Fe<sub>5</sub>Ir (Cmmm)
functional: DFT-PBEsol
formation energy: 0.00 eV/atom

AlCoNb (Pnma)
functional: MACE-MPA-0 (machine-learned potential)
remark: without LO-TO splitting
highest Γ-point phonon frequency: 334 cm⁻¹

Co<sub>3</sub>Zn (P4/mmm)
functional: DFT-PBEsol
longitudinal wave speed c<sub>L</sub> in a polycrystal: 5.807 km/s
S-wave velocity of the polycrystalline material: 3.057 km/s
Debye temperature derived from elastic moduli: 458.1 K

CaCd<sub>2</sub>Cs<sub>2</sub>S<sub>4</sub> (C2/m)
functional: DFT (r2SCAN)
m<sub>e</sub>*: 0.31 m_0

HfSeTe (P-3m1), sheet, 3 layers
functional: r2SCAN+D3(BJ)
E<sub>vac</sub> − E<sub>CBM</sub>: 4.80 eV

ordered Ta<sub>0.5</sub>Nb<sub>2.5</sub>Ir (P-4m2), neutral antisite Ir on the Ta sublattice (Ir<sub>Ta</sub>), 32 atoms per supercell
functional: DFT (r2SCAN)
mean radial displacement of the defect's first coordination shell (positive outward): -0.009 Å
greatest distance moved by any host atom: 0.055 Å

ordered In<sub>0.75</sub>Al<sub>0.25</sub>Sb (Amm2), neutral missing Sb atom (V<sub>Sb</sub>) (next to 2 Al and 2 In), 32 atoms per supercell
functional: DFT-PBEsol
remark: doubtful: the moment doesn't fit the electron count, so bands are partly filled on this k-mesh
calculated HOMO-LUMO energy gap ΔE<sub>HL</sub>: 0.000 eV

CuGa<sub>2</sub>Hf<sub>6</sub> (P-62m)
functional: r2SCAN+SOC
electronic density of states near the Fermi level (within about 0.4 eV): 0.821 states/eV per atom